DFT results

compound & system & method & net Bader charge on Ge in the ground state [e] & change in Ge Bader charge relative to the perfect crystal [e] \\
\hline
diamond-cubic germanium & N–vacancy pair (NGe–VGe), at the measured lattice, charge -3, atom: Ge with 1 N at 1.95 Å and 3 Ge at 2.47 to 2.53 Å, 2.0 Å from the defect & r²SCAN & 0.49 & 0.49 \\